DFT results

[r²SCAN] Ba₇Cd₂Hf₄O₂₁Zn₄ [No. 65]: mean atomic volume = 16 Å^3/atom